DFT results

compound	symmetry	theory	result
Co6 Mo1 W1	Pmm2	r2SCAN meta-GGA	mean Bader charge (W) 0.64 e; mean Bader charge (Mo) 0.64 e; mean Bader charge (Co) -0.21 e
Rh2HfGe	I4/mmm	r2SCAN meta-GGA	mean Bader charge (Rh) -0.79 e; mean Bader charge (Hf) 1.71 e; mean Bader charge (Ge) -0.13 e
Co1 O6 Re1 Sr2	R-3	r2SCAN+U	mean Bader charge (Sr) 1.64 e; mean Bader charge (Co) 1.44 e; mean Bader charge (Re) 2.81 e; mean Bader charge (O) -1.26 e
Au1 Ca8 Pd2	Cm	r2SCAN meta-GGA	mean Bader charge (Ca) 1.08 e; mean Bader charge (Pd) -2.99 e; mean Bader charge (Au) -2.70 e
In1 Ni2 Sc2	Cmmm	r2SCAN meta-GGA	mean Bader charge (Sc) 1.52 e; mean Bader charge (Ni) -1.12 e; mean Bader charge (In) -0.80 e
NiVO3	P-1	r2SCAN+U	mean Bader charge (Ni) 1.37 e; mean Bader charge (V) 2.19 e; mean Bader charge (O) -1.18 e
Y3Pt2Ag	Cmmm	r2SCAN meta-GGA	mean Bader charge (Y) 1.71 e; mean Bader charge (Pt) -1.95 e; mean Bader charge (Ag) -1.21 e
Ti3Rh3Ga2	R3m	r2SCAN meta-GGA	mean Bader charge (Ti) 1.19 e; mean Bader charge (Rh) -1.21 e; mean Bader charge (Ga) 0.02 e
Ca2Pt8Si	Amm2	r2SCAN meta-GGA	mean Bader charge (Ca) 1.50 e; mean Bader charge (Pt) -0.60 e; mean Bader charge (Si) 1.83 e
Rb2Pt3US6	Fmmm	r2SCAN meta-GGA	mean Bader charge (Rb) 0.86 e; mean Bader charge (Pt) 0.15 e; mean Bader charge (U) 2.09 e; mean Bader charge (S) -0.71 e
Sn2SbO6	P42/mnm	r2SCAN meta-GGA	mean Bader charge (Sn) 2.53 e; mean Bader charge (Sb) 2.63 e; mean Bader charge (O) -1.28 e
Mg3Pd2Sn	Cmmm	r2SCAN meta-GGA	mean Bader charge (Mg) 1.55 e; mean Bader charge (Pd) -1.72 e; mean Bader charge (Sn) -1.20 e
I4 K2 Sn1	Cmmm	r2SCAN+rVV10	mean Bader charge (K) 0.83 e; mean Bader charge (Sn) 0.99 e; mean Bader charge (I) -0.66 e
Sr2ZrVO6	P-1	r2SCAN+U	mean Bader charge (Sr) 1.62 e; mean Bader charge (Zr) 2.60 e; mean Bader charge (V) 2.24 e; mean Bader charge (O) -1.35 e
Se4 Tl4 U1	C2/m	r2SCAN+rVV10	mean Bader charge (Tl) 0.49 e; mean Bader charge (U) 1.96 e; mean Bader charge (Se) -0.98 e
Ag2 K2 Pa1 Se4	C2/m	r2SCAN+rVV10	mean Bader charge (K) 0.81 e; mean Bader charge (Ag) 0.20 e; mean Bader charge (Pa) 2.08 e; mean Bader charge (Se) -1.02 e
Au1 In2 Ir1 Li2 Mg2	P-4m2	r2SCAN meta-GGA	mean Bader charge (Li) 0.85 e; mean Bader charge (Mg) 1.54 e; mean Bader charge (Ir) -2.58 e; mean Bader charge (Au) -2.02 e; mean Bader charge (In) -0.09 e
Sr5Ga2	Ibam	r2SCAN meta-GGA	mean Bader charge (Sr) 1.11 e; mean Bader charge (Ga) -2.78 e
C10H12Br10S8	P-1	r2SCAN+rVV10	mean Bader charge (C) -0.32 e; mean Bader charge (H) 0.08 e; mean Bader charge (S) 0.42 e; mean Bader charge (Br) -0.12 e
Ag2 B2 O6 Zr1	C2/m	r2SCAN meta-GGA	mean Bader charge (Ag) 0.71 e; mean Bader charge (Zr) 2.77 e; mean Bader charge (B) 2.42 e; mean Bader charge (O) -1.50 e
Al2 H4 O9 Si2	Cc	r2SCAN+rVV10	mean Bader charge (Al) 2.60 e; mean Bader charge (H) 0.61 e; mean Bader charge (Si) 3.34 e; mean Bader charge (O) -1.59 e
Er1 Pd2 Sn1	Fm-3m	r2SCAN meta-GGA	mean Bader charge (Er) 1.64 e; mean Bader charge (Pd) -0.85 e; mean Bader charge (Sn) 0.06 e
CuPO4	I-4	r2SCAN meta-GGA	mean Bader charge (Cu) 1.42 e; mean Bader charge (P) 3.86 e; mean Bader charge (O) -1.32 e
Au1 Hf1 N1 Ti2	P4/mmm	r2SCAN meta-GGA	mean Bader charge (Hf) 1.72 e; mean Bader charge (Ti) 1.37 e; mean Bader charge (Au) -2.41 e; mean Bader charge (N) -2.05 e